Formula	Case	Theory	Remark	Result
chlorinated α-Al₂O₃ (0001) surface with 5.1 terminal Cl and 5.1 bridging OH groups per square nanometre	reaction O-H* + SiH(NMe2)3 → O-SiH(NMe2)2* + HNMe2 (first ligand exchange), 1.37 nm² supercell	transition-state theory on r2SCAN+rVV10	this method missed its lab check on barriers	log10 k_int (k_int in s⁻¹, from an intermediate) at 100 °C -25.8; log10 k_int (k_int in s⁻¹, from an intermediate) at 200 °C -17.6; log10 k_int (k_int in s⁻¹, from an intermediate) at 300 °C -12.2; log10 k_int (k_int in s⁻¹, from an intermediate) at 400 °C -8.4
clean Ge(001)-(2×1) apart from the reaction site	reaction Si2H5* → SiH2* + SiH3* (decomposition of an adsorbed fragment; the group's SiH3 moves to a surface Ge atom that is three or more bonds from its site, and its Si atom bonds to a surface Ge atom that is two bonds from its site) at the two atoms of one dimer (Ge-Si2H5 and Ge-H), 2.56 nm² supercell	transition-state theory on HSE06-D3(BJ)//r2SCAN+rVV10	r2SCAN+rVV10 missed its lab check on barriers; a higher saddle may lie on the way; a lower path may exist; a state with two lone dangling bonds may have a lower, spin-polarized form; other bonds change too; the reference surface relaxed to a lower form	common logarithm of the reaction rate constant over the barrier (s⁻¹) at T = 300 °C -8.0; common logarithm of the reaction rate constant over the barrier (s⁻¹) at T = 400 °C -5.0; common logarithm of the reaction rate constant over the barrier (s⁻¹) at T = 500 °C -2.7
α-quartz SiO₂(101̄0) with 7.6 vicinal silanols per nm²	etch step (*O)2SiF2 + HF(g) + H2O(g) → (*O)SiF3 + *OH + H2O(g) (HF breaking the Si-O back bond, with H2O as the proton's relay; once the site has reacted with 1 HF), cell area 1.31 nm²	transition-state theory on HSE06-D3(BJ)//r2SCAN+rVV10 with a CCSD(T) cluster correction	r2SCAN+rVV10 missed its lab check on barriers; a lower path may exist	log10 of the rate constant in s⁻¹ for reaction from the adsorbed state at 25 °C -11.7; log10 of the rate constant in s⁻¹ for reaction from the adsorbed state at 250 °C -2.1; log10 of the rate constant in s⁻¹ for reaction from the adsorbed state at 600 °C 3.0
β-Si₃N₄ (0001) surface with NH₂ and NH densities of 6.0 and 6.0 nm⁻², respectively	reaction N-SiH(NMe2)2* + NH2 → N-SiH(NH2)(NMe2)* + NMe2 (ligand's substitution by a radical; following N-H* + SiH(NMe2)3 → N-SiH(NMe2)2* + HNMe2; the grafted Si is bonded to one NH of the surface), 1.50 nm² supercell	transition-state theory on HSE06-D3(BJ)//r2SCAN+rVV10	not checked against measurements; a barrierless path may exist; an electron probably moves on adsorption; the surface has already gained unpaired spins	log10 of the rate constant in s⁻¹ from the adsorbed state at 100 °C 7.5; log10 of the rate constant in s⁻¹ from the adsorbed state at 200 °C 8.7; log10 of the rate constant in s⁻¹ from the adsorbed state at 300 °C 9.5; log10 of the rate constant in s⁻¹ from the adsorbed state at 400 °C 10.1
Si(001)-2×1 with H termination	reaction Ga(CH3)3(g) + H* → Ga(CH3)2* + CH4(g) (exchange with a surface group; the two bonds swap partners) at a surface Ge atom next to Si, cell area 2.36 nm²	transition-state theory on HSE06-D3(BJ)//r2SCAN+rVV10 with a CCSD(T) cluster correction	not checked against measurements	log10 of the rate constant (s⁻¹) for reaction from the adsorbed state at 800 °C 7.0; log10 of the rate constant (s⁻¹) for reaction from the adsorbed state at 1000 °C 7.8
H-terminated Si(100)-(2×1) with one H per dimer atom	reaction Si-H* + Cu(hfac)2 → Si-Cu(hfac)* + Hhfac (ligand exchange on a hydrogen-ended surface), 1.18 nm² supercell	transition-state theory on HSE06-D3(BJ)//r2SCAN+rVV10	not checked against measurements; crowded by its periodic images	log10 of the rate constant in s⁻¹ from the adsorbed state at 100 °C -4.2; log10 of the rate constant in s⁻¹ from the adsorbed state at 200 °C -0.5; log10 of the rate constant in s⁻¹ from the adsorbed state at 300 °C 1.9; log10 of the rate constant in s⁻¹ from the adsorbed state at 400 °C 3.6
otherwise clean GaAs(001)-β2(2×4) surface	reaction Al(CH3)2* → AlCH3* + CH3* (decomposition of an adsorbed fragment; the group's CH3 moves to a surface Ga atom that is two bonds from its site, and its Al atom bonds to a surface As atom that is bonded to its site) at a threefold atom at the trench's edge and the dimer atom that it bears (Ga-CH3 and As-Al(CH3)2), 2.55 nm² supercell	transition-state theory on r2SCAN+rVV10	this method missed its lab check on barriers; the surface rearranged as it relaxed	common logarithm of the reaction rate constant over the barrier (s⁻¹) at T = 400 °C 4.3; common logarithm of the reaction rate constant over the barrier (s⁻¹) at T = 550 °C 5.8; common logarithm of the reaction rate constant over the barrier (s⁻¹) at T = 700 °C 6.8
otherwise bare InAs(110)	reaction In(CH3)2* → InCH3* + CH3* (decomposition of an adsorbed fragment; the group's CH3 moves to a surface In atom that is three or more bonds from its site, and its In atom bonds to a surface In atom that is bonded to its site) at two bonded surface atoms (In-CH3 and As-In(CH3)2), 1.57 nm² supercell	transition-state theory on RPBE//r2SCAN+rVV10	r2SCAN+rVV10 missed its lab check on barriers	common logarithm of the reaction rate constant over the barrier (s⁻¹) at T = 400 °C 7.3; common logarithm of the reaction rate constant over the barrier (s⁻¹) at T = 550 °C 8.2; common logarithm of the reaction rate constant over the barrier (s⁻¹) at T = 700 °C 8.8